Calculated properties

Compound; Symmetry; Case; Functional; Remark; Defect formation enthalpy with the Fermi energy at midgap [eV]
Dy2O3; Ia-3; Zr on Dy's site, site 8a at 0 0 0, in the growth that favours it most; r²SCAN with HSE06 band edges; further charges may be stable; -1.44